First-principles data

Formula; Space group; Case; Theory; Remark; Top optical phonon [cm-1]
rhombohedral Al2NiTi2; R3m; -; SevenNet-0 (machine-learned potential); without LO-TO splitting; 307
cubic Pd6Sc2B; Fm-3m; -; DFT (LDA); without LO-TO splitting; 592
cubic KSbF6; Fm-3m; +1.5% uniaxial strain along [001]; DFT-PBEsol; without LO-TO splitting; 640
cubic IrGe2; Fm-3m; -; BLYP; without LO-TO splitting; 153